Calculated properties

A neutral Zn vacancy (site 5 of 6) in CdZn6Se7 (R3m) (42-atom cell, from the pure elements) was studied in PET-MAD-S 1.6+D3(BJ) (machine-learned potential), where its ΔE$_{f}$ equals 3.51 eV.

A neutral lanthanum interstitial (La$_\text{i}$) in La$_{2}$AgBi (No. 123) (32-atom supercell, referenced to the pure elements) was studied in DFT-HSE06 (remark: doubtful: it includes the strain energy of another functional's geometry), where its ΔE$_{f}$ equals 2.47 eV.

Within DFT-HSE06, a neutral oxygen interstitial defect (O$_\text{i}$) in Ti$_{4}$ZnN$_{2}$ (No. 63) (42-atom supercell, referenced to the pure elements) (remark: doubtful: it includes the strain energy of another functional's geometry) is found to have a ΔE$_{f}$ of -2.91 eV.

Within r2SCAN+SOC, a neutral hydrogen interstitial defect (H$_\text{i}$) in In$_{5}$P$_{2}$As$_{2}$Sb (No. 8) (30-atom supercell, referenced to the pure elements) (remark: doubtful: it includes the strain energy of another functional's geometry) is found to have a ΔE$_{f}$ of 1.57 eV.

Within r2SCAN+D3(BJ), a neutral S-on-Se antisite in NbSnS2Se2 (P-3m1) (24-atom cell, from the pure elements) is found to have a ΔE$_{f}$ of -0.39 eV.

Neutral titanium on the aluminum site (TiAl) (next to 3 Al, 12 Co and 1 Ti) in TiNbCo$_{8}$Al$_{2}$ (No. 156) (36-atom supercell, referenced to the pure elements) was studied in PET-OMat-S (machine-learned potential), where its ΔE$_{f}$ equals -0.45 eV.

The neutral silicon vacancy (VSi) (site 2 of 2) in MoSi$_{3}$C$_{4}$ (No. 25) (32-atom supercell, referenced to the pure elements) was studied in DFT-HSE06 (remark: doubtful: it includes the strain energy of another functional's geometry), where its ΔE$_{f}$ equals 6.11 eV.

A neutral Rh-on-Pd antisite in Y3RhPd2In2Sn (Cm) (27-atom cell, from the pure elements) was studied in DFT-HSE06 (remark: doubtful: it includes the strain energy of another functional's geometry), where its ΔE$_{f}$ equals 0.16 eV.